Calculated properties

## Cs2NaTaTe2Se2 [C2]
HSE06 results
remark: doubtful: it includes the strain energy of another functional's geometry
enthalpy of mixing ΔH<sub>mix</sub> from the I-42m end members Cs<sub>2</sub>NaTaSe<sub>4</sub> and Cs<sub>2</sub>NaTaTe<sub>4</sub>: -3.369 meV/atom